Crystal & Space group & System & Theory & Remark & Result \\
\hline
PdNi5(001) surface & P2/m & 18.3 Å thick layer & r2SCAN meta-GGA & - & N(E) within ~0.2 eV of E_F 1.195 states/eV per atom; DOS spin polarization near E_F -76.27 %; maximum local spin moment 0.857 μB \\
CdSb4(001) surface & P2_1/c & 18.1 Å thick layer & GGA-PBE & doubtful & N(E) within ~0.2 eV of E_F 0.107 states/eV per atom \\